First-principles data

r²SCAN+rVV10 predicts that amorphous Y<sub>26.6</sub>Zr<sub>13.7</sub>O<sub>44.8</sub>N<sub>14.9</sub> (remark: a learned potential made the glass) has a gravimetric density of 5.161 g/cm^3, a Young's modulus (Y) of 113 GPa, an average cation coordination number of 5.81, a bond length averaged over all bonds of 2.248 Å and a formation energy E<sub>f</sub> of -3.21 eV per atom.
r²SCAN with HSE06's shift gives amorphous Zr<sub>20.6</sub>Al<sub>13.1</sub>Ti<sub>1.8</sub>O<sub>64.5</sub> (remark: a learned potential made the glass) a calculated E<sub>Tauc</sub> of 4.83 eV and a refractive index at a wavelength of 633 nm of 2.044.